First-principles data

Formula	Space group	Method	Result
C1 Sb3 Zr5	P6<sub>3</sub>/mcm	DFT (r2SCAN)	Zr 4d partial density of states at the Fermi level per eV per Zr atom 1.01; C 2p partial density of states at the Fermi level per eV per C atom 0.23; Sb 5s partial density of states at the Fermi level per eV per Sb atom 0.030; Sb 5p partial density of states at the Fermi level per eV per Sb atom 0.14
MnCo4Ga5	P4/mmm	DFT (r2SCAN)	Mn 3d partial density of states at the Fermi level per eV per Mn atom 0.62; Co 3d partial density of states at the Fermi level per eV per Co atom 0.48; Ga 4s partial density of states at the Fermi level per eV per Ga atom 0.014; Ga 4p partial density of states at the Fermi level per eV per Ga atom 0.14